Computed values

amorphous Si3N4 with 4.3 NH2 and 4.3 NH per nm², reaction N-H* + MoCl5 → N-MoCl4* + HCl at a full inhibitor layer of phenol (bound by phenol → C6H5O* + H*; 1.7 per nm²), less one molecule per cell,, 1.16 nm² cell, gas at 10 Pa by transition-state theory on rev-vdW-DF2//r²SCAN+rVV10 (remark: not checked against measurements; its edge-sharing tetrahedra may be unusually reactive; one patch of a glass that a learned potential made; the slab has a lower form; with estimated vibrations) → common logarithm of the rate coefficient for the reverse process (per second) at 400 °C 9.7, base-10 logarithm of the reactive sticking coefficient, 400 °C -1.0
pristine W(110), H2 adsorbed on a full inhibitor layer of methanethiol (bound by MeSH → CH3S* + ½ H2; 8.1 per nm²), 1.48 nm² cell by transition-state theory on rev-vdW-DF2//r²SCAN+rVV10 (remark: r2SCAN+rVV10 missed its lab check on layers' densities and losses) → 450 °C rate constant for desorption as the intact molecule, as log10(k/s⁻¹) 13.1
amorphous Al2O3 with 7.2 OH per nm², reaction O-[C3H9Si]* + ZnEt2 → O-ZnEt* + [C3H9Si]Et (ZnEt2 = diethylzinc) at a full inhibitor layer of (dimethylamino)trimethylsilane (bound by SiMe3(NMe2) + H* → SiC3H9* + C2H7N; 2.7 per nm²), less one molecule per cell,, 1.11 nm² cell, gas at 10 Pa by transition-state theory on rev-vdW-DF2//r²SCAN+rVV10 (remark: not checked against measurements; one patch of a glass that a learned potential made; the slab has a lower form; with estimated vibrations) → log10(net TOF / s⁻¹) at 150 °C, without competing reactions -18.2, log10(net TOF / s⁻¹) at 250 °C, without competing reactions -15.0, log10(net TOF / s⁻¹) at 350 °C, without competing reactions -12.8
amorphous HfO2 with 6.7 OH per nm², reaction O-[C3H9Si]* + Hf(NO3)4 → O-Hf(NO3)3* + [C3H9Si]NO3 at a full inhibitor layer of (dimethylamino)trimethylsilane (bound by SiMe3(NMe2) + H* → SiC3H9* + C2H7N; 2.5 per nm²), 1.19 nm² cell by r²SCAN+rVV10 (remark: one patch of a glass that a learned potential made) → shorter reacting Si-O distance at the transition state 2.06 Å, longer reacting Si-O distance at the transition state 2.39 Å, transition-state Hf···O separation, minimum of 3 reacting pairs 1.97 Å, rTS(Hf–O), longest of 3 reacting contacts 2.31 Å
pristine Ru(0001), reaction Ru(tmm)(CO)3 → Ru(tmm)(CO)2* + CO* (Ru(tmm)(CO)3 = tricarbonyl(trimethylenemethane)ruthenium) at a full inhibitor layer of CF3C2H4SH (bound by CF3C2H4SH → C3H4SF3* + ½ H2; 5.7 per nm²), 1.57 nm² cell, gas at 10 Pa by transition-state theory on optB88-vdW//r²SCAN+rVV10 (remark: not checked against measurements; from a constrained structure, not a true saddle; the final products' energy is unknown; the inhibitors move aside, over an unknown barrier; with estimated vibrations) → log10(net TOF / s⁻¹) at 150 °C, without competing reactions -70.2, log10(net TOF / s⁻¹) at 250 °C, without competing reactions -57.0, log10(net TOF / s⁻¹) at 350 °C, without competing reactions -48.0
pristine Mo(110), Si(NCO)4 adsorbed on a full inhibitor layer of aniline (bound by aniline → C6H6N* + ½ H2; 2.6 per nm²), 1.54 nm² cell, gas at 10 Pa by transition-state theory on r²SCAN+rVV10 (remark: not checked against measurements; with estimated vibrations) → log10 of the equilibrium fractional coverage by the intact molecule at 250 °C, ignoring reactions -7.1
amorphous InGaZnO₄ with 6.9 OH/nm², (1-ethyl-1,4-cyclohexadiene)(ethylbenzene)ruthenium adsorbed, 1.16 nm² cell by transition-state theory on HSE06-D3(BJ)//r²SCAN+rVV10 (remark: not checked against measurements; crowded by its periodic images; one patch of a glass that a learned potential made; the slab has a lower form) → Arrhenius Ea for molecular desorption at 250 °C 1.23 eV, 150 °C rate constant for desorption as the intact molecule, as log10(k/s⁻¹) 3.8, 250 °C rate constant for desorption as the intact molecule, as log10(k/s⁻¹) 6.6, 350 °C rate constant for desorption as the intact molecule, as log10(k/s⁻¹) 8.5, 450 °C rate constant for desorption as the intact molecule, as log10(k/s⁻¹) 9.9
pristine Cu(111), reaction Co(CO)3(NO) → Co(CO)3* + NO* at a full inhibitor layer of butanethiol (bound by BuSH → C4H9S* + ½ H2; 6.1 per nm²), 1.48 nm² cell by rev-vdW-DF2//r²SCAN+rVV10 (remark: not checked against measurements; from a constrained structure, not a true saddle; the inhibitors move aside, over an unknown barrier) → transition-state energy referenced to the reactants at infinite separation 3.29 eV, Ea from the adsorbed state 3.58 eV, increase in TS energy caused by the inhibitor, relative to the uninhibited surface, each at its best site 3.48 eV